First-principles data

* Pt₇Cu in Fm3̄m: DFT (r2SCAN) permittivity at 633 nm (ε1) -22, permittivity at 633 nm (ε2) 21
* Ba₂CuGa₃Ge₄ in P4̄m2: DFT (r2SCAN) elastic constant (C11) 78.3 GPa, elastic constant (C12) 68.6 GPa, elastic constant (C13) 34.8 GPa, elastic constant (C33) 105 GPa, elastic constant (C44) 47.4 GPa, elastic constant (C66) 29.2 GPa
* barium lanthanum indate in P2₁/c: hybrid DFT (HSE06) calculated band gap 4.2 eV
* La₃Ni₃Sb₄ in I4̄3d: DFT (r2SCAN) field gradient Vzz (La) 6.97 ×10²¹ V/m², field gradient's asymmetry (La) 0.00, quadrupole coupling size (La) 34.7 MHz, highest NQR line (La) 7.44 MHz, field gradient Vzz (Ni) 0.43 ×10²¹ V/m², field gradient's asymmetry (Ni) 0.00
* Tm₂CuB₄O₁₀ in P2₁/c: DFT (r2SCAN) shear modulus 123 GPa, Young's modulus 308 GPa, Poisson ratio 0.26, density 6.69 g/cm³, hydrostatic bulk modulus 208 GPa, universal anisotropy index 0.09
* Sc₂HfP₃ in C2/m: DFT (r2SCAN) unscreened plasma energy of free electrons 4.70 eV, least unscreened plasma energy over polarisations 4.63 eV, lowest plasmon 18.46 eV, sunlight absorbed by an opaque piece 56 %, daylight through a 10 nm film 39 %, width of hyperbolic range 0.00 eV
* Ta3NiAl2N in Fd-3m: DFT (r2SCAN) reflectance (450 nm) 46 %, reflectance (550 nm) 51 %, reflectance (633 nm) 53 %, reflectance (650 nm) 53 %
* PrNdS₂F₂ in P4mm: hybrid DFT (HSE06) (remark: 4f levels left out) calculated least direct gap 2.16 eV
* PdAgZn₄ in C2/m: DFT (r2SCAN) permittivity at 633 nm (ε1) -16, permittivity at 633 nm (ε2) 12
* ZnNiGe₂O₆ in C2/c: hybrid DFT (HSE06) calculated band gap 3.7 eV
* Y₃SbTe₂ in Immm, 121Sb Mössbauer spectrum: r²SCAN+rVV10 isomer shift against InSb (Sb) 1.77 mm/s, quadrupole coupling (Sb) -1.62 mm/s, field gradient Vzz (Sb) 3.70 ×10²¹ V/m², field gradient's asymmetry (Sb) 0.43
* PtCu₂Zn₄ in I4/mmm: DFT (r2SCAN) shear modulus 51.1 GPa, Young's modulus 136 GPa, Poisson ratio 0.33, density 9.54 g/cm³, hydrostatic bulk modulus 131 GPa, universal anisotropy index 1.2